| formula | space group | system | functional | remark | result |
|---|---|---|---|---|---|
| MgTiCo6C2 | P4/mmm | uniaxial strain ε = -2% along [100] | DFT-r2SCAN | doubtful: the average over energy may be far from the value at the Fermi level itself, and can even change the other way | average DOS within approximately ±0.2 eV of the Fermi level 0.440 states/eV per atom |
| SrHF | F-43m | - | PBE0 | - | calculated E_gap 6.8 eV |